Benchmark for pyrochlore Gd2Ge2O7

Lattice constant a
- calculated, PBE+U: 10.13 Å
- lab: 9.995 Å (pyrochlore, high-pressure form)